Computed values

tetragonal ZnCoSrP [No. 129] by r2SCAN meta-GGA → net magnetization 0.13 μB/atom
monoclinic NiMnSe4 [No. 12] by r2SCAN+rVV10 → net magnetization 0.46 μB/atom
cubic BFN [No. 225] by MGGAC (remark: not the ground state) → net magnetization 0.50 μB/atom
Ir2Mg2Sr, (100) slab, ≈11-Å-thick layer with the outermost Ir substituted by Ru, indices in the ordered crystal's lattice basis by r2SCAN meta-GGA → net magnetization 0.23 μB/atom